Simulation summary

a free-standing (111) film of 4 cation layers cut from polar orthorhombic (Pca21) HfO2, polar axis c, 1×2 cell, with 1 × (O²⁻ added on the positive face and O²⁻ taken off on the negative face) per 90 Å² cell by r2SCAN+rVV10 (remark: not checked against measurements) → average nearest-neighbour bond length in cation plane 1 starting from the polarisation's positive face 2.094 Å, average nearest-neighbour bond length in cation plane 2 starting from the polarisation's positive face 2.133 Å, average nearest-neighbour bond length in cation plane 3 starting from the polarisation's positive face 2.131 Å, average nearest-neighbour bond length in cation plane 4 starting from the polarisation's positive face 2.101 Å
amorphous InGaZnO4 of low density (5.53 g/cm³), O vacancy (charge +1; the missing O was bonded to 1 Ga and 2 Zn; nearest metals Ga at 1.8 Å, Zn at 1.9 Å, Zn at 2.2 Å, Zn at 3.2 Å and Zn at 3.5 Å) by r2SCAN (remark: not checked against measurements; a learned potential made the glass; this form is never the stable one in HSE06) → rms width of the whole ESR spectrum from In, Ga and H hyperfine coupling 95.9 mT, rms width of the whole ESR spectrum from In, Ga and H hyperfine coupling with the dominant nucleus omitted 68.6 mT, spin participation ratio (as a fraction of a cell of about 170 atoms) 0.048
SF₆(ads) on a-SiO₂, OH site density 4.1 /nm², associative (non-dissociative) adsorption at 0.69 nm⁻² by r2SCAN+rVV10 (remark: this method missed its lab check; one small patch, and a learned potential made the glass; the surface is metastable, as it has a lower form) → Ead (negative values indicate attraction to the surface) -0.41 eV
CH₃ on EtCp-precovered Ru(0001) (1.3 EtCp/nm²), 1.59 nm² of surface per periodic cell by rev-vdW-DF2 → shortest adsorbate-to-substrate C–Ru bond distance 2.29 Å, maximum C-H bond length within the adsorbate 1.13 Å